{"formula": "NaLaIn2Cl6", "sg": "R3", "xc": "rev-vdW-DF2", "ΔHf [eV/atom]": -1.79}